HSE06 gives Mg3Nb6O11 [P-3m1] a calculated least direct gap of 1.68 eV. r2SCAN+DMFT at 600 K with a fixed double counting predicts that lanthanum cobalt germanide (LaCo2Ge2) [I4/mmm, tetragonal] (remark: with mostly assumed scattering) has a paramagnet's power factor at 600 K by DMFT of 0.0 μW/(cm K²) and a paramagnet's electronic thermal conductivity at 600 K by DMFT of 29.4 W/(m K).